With r2SCAN on r2SCAN+rVV10 geometries, we obtain for one H2O molecule in a-Si:H (10% H, H12Si108 cell) (lowest-energy solute site in one amorphous cell, centred 2.31 Å from the nearest atom of the solute-free host, minimum solute–host separation r(H–H) = 1.94 Å) (remark: not checked against measurements; a learned potential made the glass; for the intact gas, which may also react with the glass) a solution energy E_sol (gas-phase reference, negative = bound) of -0.12 eV.

Calculations on an O atom (bonded to 3 In and 1 Ga; 2.82 Å from the defect) at an O vacancy holding two H (charge +2; as one H on metal and a hydroxyl; the missing O was bonded to 2 In, 1 Ga and 1 Zn; nearest metals In at 2.0 Å, In at 2.2 Å, Ga at 2.2 Å, Zn at 2.9 Å and Ga at 3.4 Å) in a-In–Ga–Zn–O with cation ratio In:Ga:Zn = 3:1:2 with r²SCAN (remark: such values missed their lab check; a learned potential made the glass) yield a C_Q(¹⁷O) of -2.66 MHz and a quadrupole asymmetry parameter η of 0.25.

With RPBE//rev-vdW-DF2, we obtain for SiI2N(CH3)2* on Si-terminated TiSi(210) (cell axes b < c < a) (remark: the same calculation in rev-vdW-DF2 missed its lab check; some starts fell apart, so it may be short-lived) a formation energy referenced to gas-phase CH4, NH3, SiH4, HI and H2 of 0.03 eV.

Calculations on gaseous Fe(CO)2(NO)⁻ (singlet, anion of: dicarbonyl(nitrosyl)iron) with B2GP-PLYP-D3(BJ)//ωB97X-D3(BJ) (remark: the triplet is spin-contaminated, so the true gap may differ much; a ground state's spin is unsure) yield a triplet energy relative to the singlet (without ZPE) of 0.85 eV.